Formula & Space group & Case & Functional & Remark & Result \\
\hline
Ti3AlB4 & Pmmm & - & r2SCAN+rVV10 & - & mean density of states in a window of roughly ±0.2 eV centred on E$_F$ 0.380 states/eV per atom \\
Ti$_2$Zr$_2$N$_3$ & C2/m, monoclinic & - & DFT-r2SCAN & - & mean density of states in a window of roughly ±0.2 eV centred on E$_F$ 0.366 states/eV per atom \\
CoNiGeSi$_3$ & R3m, rhombohedral & - & vdW-DF-C09 & - & mean density of states in a window of roughly ±0.2 eV centred on E$_F$ 0.193 states/eV per atom \\
Mg$_2$YIr$_2$ & I4/mmm, tetragonal & using the Mg$_2$YFe$_2$ cell parameters & DFT-HSE06 & - & mean density of states in a window of roughly ±0.2 eV centred on E$_F$ 0.303 states/eV per atom \\
Ag$_2$Br$_3$Cl & Pm, monoclinic & - & BEEF-vdW & doubtful: it relaxed to a cell whose proportions differ from the given one's by over 8% & mean density of states in a window of roughly ±0.2 eV centred on E$_F$ 0.802 states/eV per atom \\
Hf$_4$CuGa & I422, tetragonal & using the Ta$_4$CuGa cell parameters & r2SCAN-L & - & mean density of states in a window of roughly ±0.2 eV centred on E$_F$ 1.057 states/eV per atom \\
Pd$_5$Zn & P-62m, hexagonal & - & WC & - & mean density of states in a window of roughly ±0.2 eV centred on E$_F$ 1.447 states/eV per atom \\
ε-Hf$_3$N$_2$ & - & - & revTPSS & - & mean density of states in a window of roughly ±0.2 eV centred on E$_F$ 0.305 states/eV per atom \\
Y$_2$ZrAl$_6$ & P6/mmm, hexagonal & using the Sc$_2$ZrAl$_6$ cell parameters & revTPSS & - & mean density of states in a window of roughly ±0.2 eV centred on E$_F$ 0.306 states/eV per atom \\
MnP-type WP & Pnma, orthorhombic & +4.5% (001) biaxial strain & WC & - & mean density of states in a window of roughly ±0.2 eV centred on E$_F$ 0.515 states/eV per atom \\
Hf$_2$Zn$_3$Ga & Pmm2, orthorhombic & - & DFT-HSE06 & - & mean density of states in a window of roughly ±0.2 eV centred on E$_F$ 0.313 states/eV per atom \\
Y$_4$AsP$_2$Se & P2/m, monoclinic & - & rVV10 & - & mean density of states in a window of roughly ±0.2 eV centred on E$_F$ 0.229 states/eV per atom \\
CaScTiPt$_2$ & I-4m2, tetragonal & - & DFT-r2SCAN & - & mean density of states in a window of roughly ±0.2 eV centred on E$_F$ 0.814 states/eV per atom; ħω_p (directional average) 2.970 eV; ħω_p,ab 2.986 eV; intraband plasma frequency ω$_p$ (E ∥ c) 2.938 eV; orientationally averaged ρλ figure of merit 16.75 10⁻¹⁶ Ω m²; resistivity–mean free path product in the basal plane 16.93 10⁻¹⁶ Ω m² \\
CaIrNiP$_2$ & I-4m2, tetragonal & - & DFT-r2SCAN & - & mean density of states in a window of roughly ±0.2 eV centred on E$_F$ 0.587 states/eV per atom; ħω_p (directional average) 3.393 eV; ħω_p,ab 2.945 eV; intraband plasma frequency ω$_p$ (E ∥ c) 4.146 eV; orientationally averaged ρλ figure of merit 17.04 10⁻¹⁶ Ω m²; resistivity–mean free path product in the basal plane 22.47 10⁻¹⁶ Ω m² \\
Au$_2$InSnSb$_2$ & R3m, rhombohedral & - & OFR2 & doubtful: it relaxed to a cell whose proportions differ from the given one's by over 8% & mean density of states in a window of roughly ±0.2 eV centred on E$_F$ 0.404 states/eV per atom \\
NbSi$_3$CGe$_3$ & Pmm2, orthorhombic & - & SCAN & - & mean density of states in a window of roughly ±0.2 eV centred on E$_F$ 0.410 states/eV per atom \\